DFT results

Compound & Symmetry & Functional & N(E) within ~0.2 eV of E_F [states/eV per atom] \\
\hline
Ti3MoAl2 & P-3m1 & SCAN+rVV10 & 0.399 \\